crystal	space group	system	theory	remark	result
m-HfO2	-	P incorporated on the O sublattice, on the O site with 3 Hf neighbours at a mean 2.08 Å, net spin 1 μB at charge +6 and 0 μB at charge +5, in a metastable form at charge +5	DFT-HSE06	it has rearranged away from the named sites; one charge is never the lowest (negative U); an unsure charge correction; one vibration describes it poorly; such values missed their lab check	S_HR in charge state +6, from the geometry of charge state +5 49; effective vibrational quantum ħΩ at charge +6 along the generalized coordinate Q between charge states +6 and +5 40 meV; S_HR in charge state +5, from the geometry of charge state +6 72; effective vibrational quantum ħΩ at charge +5 along the generalized coordinate Q between charge states +6 and +5 28 meV; free-to-bound emission linewidth at 0 K (electron capture in charge state +6) 0.44 eV
model native oxide of Mo: a-MoO3, 4.1 OH nm⁻²	-	tricarbonyl(trimethylenemethane)ruthenium adsorbed on a full inhibitor layer of (dimethylamino)trimethylsilane (bound by SiMe3(NMe2) + H* → SiC3H9* + C2H7N; 2.7 per nm²), less one molecule per cell,, 1.46 nm² cell	transition-state theory on HSE06-D3(BJ)//r2SCAN+rVV10	not checked against measurements; a structure isn't fully relaxed; one patch of a glass that a learned potential made; with estimated vibrations	Arrhenius activation energy for molecular desorption (250 °C) 0.67 eV; log10 of the rate constant for non-dissociative desorption in s⁻¹ at 150 °C 9.5; log10 of the rate constant for non-dissociative desorption in s⁻¹ at 250 °C 11.1; log10 of the rate constant for non-dissociative desorption in s⁻¹ at 350 °C 12.1
the gas-phase ion-pair formation e⁻ + BCl2(dmae) → BCl2⁻ + dmae⁺ (rearranged) + e⁻	-	dmae: 2-dimethylaminoethoxo	ωB97M-V//ωB97X-D3(BJ)	not checked against measurements	thermodynamic threshold energy at 0 K 9.86 eV
H loss from cyclo[C(CHCH3)CCHCHCH]* to the surface, giving cyclo[C(CHCH2)CCHCHCH]* + H*, on Ru(10-15)	-	-	RPBE//rev-vdW-DF2	not checked against measurements	ΔE_r (each adsorbed species calculated separately) -0.53 eV
Si(110):H (1 H per top Si)	-	etch step (*Si)SiF3 + HF(g) → *SiH + SiF4(g) (HF breaking the last Si-Si back bond; once the site has reacted with 2 HF), 1.25 nm² cell	r2SCAN+rVV10	may include the relief of strain in an etched pit	change in supercell dipole along the outward surface normal, from the pre-reaction surface to the post-reaction surface free of gaseous products 0.16 e Å
amorphous SiO2 with one OH group per six Si atoms (Si36O75H6 model)	-	reaction Si-OH + H2O → Si-OH + H2O of one molecule with one Si-OH bond, at one 1.62 Å bond picked for a low product, with the attacked Si bonded to 4 O, and the leaving O to 1 H and 1 Si at an angle of 116° to the bond	r2SCAN+rVV10	the glass is a bond-switching model	ZPE correction to the energy of the reactant complex (relative to the isolated molecule and pristine glass) 0.16 eV
α-quartz SiO2	P3221	Zr on Si's site, net spin 0 μB at charge 0 and 1 μB at charge -1	DD-r2SCAN	the same atoms are lower as another defect; such values missed their lab check	energy released on relaxing charge state 0 from the equilibrium geometry of charge state -1 to its own 1.74 eV; S_HR in charge state 0, from the geometry of charge state -1 64; effective vibrational quantum ħΩ at charge 0 along the generalized coordinate Q between charge states 0 and -1 23 meV; effective vibrational quantum ħΩ at charge -1 along the generalized coordinate Q between charge states 0 and -1 27 meV; luminescence band width at 0 K for capture of a hole by the defect with charge -1 0.62 eV
solid Ga(hfac)(Me)2	-	molecular crystal, space group I41/a, 8 formula units per primitive cell, hypothetical packing copied from the In analogue, an ordered model of a disordered crystal	rev-vdW-DF2	-	density 1.880 g cm⁻³; lattice constant a 19.946 Å; lattice constant c 10.901 Å
an isolated pair of neutral B and Ne atoms	-	lowest electronic state found	scalar-relativistic r2SCAN	-	ε_HOMO(R = 2 Å) -4.28 eV; ε_HOMO(R = 2.2 Å) -4.38 eV; ε_HOMO(R = 2.4 Å) -4.46 eV; ε_HOMO(R = 2.6 Å) -4.51 eV
InMe3 adsorbed on bare NiSi(010), in the setting Pnma, whose b is the shortest axis	-	coverage 0.89 per nm², intact	r2SCAN+rVV10	partly dissociated, with a bond stretched by over 18%; the thin slab distorts; the surface is metastable, as it has a lower form; at best metastable, as a reacted form is lower in r2SCAN+rVV10	surface deformation energy 0.30 eV; deformation energy of the adsorbate 1.79 eV; interaction term of the adsorption energy, with adsorbate and surface in their deformed geometries -3.66 eV; E_c^nl contribution to E_ads -0.49 eV
freestanding anatase (I41/amd) TiO2 (112) slab with 6 cation layers	-	with 1 NH3 taken up on each face per 29 Å² cell	PBEsol on r2SCAN+rVV10 geometries	not checked against measurements; these methods wrongly put other TiO2 phases below rutile	E − E(bulk P42/mnm rutile + free NH3) at 0 K -7.0 meV per cation; bulk energy of the corresponding polymorph with respect to rutile (P42/mnm) -63.4 meV per cation
3C polytype of SiC (F-43m) with tellurium substituting for 6.25% of the silicon at a dopant density of 3.0×10²¹ cm⁻³	-	periodic array of neutral dopants, at the undoped r2SCAN lattice, no spin-orbit coupling	DFT-r2SCAN	not checked against measurements	number of conduction-band electrons per donor 2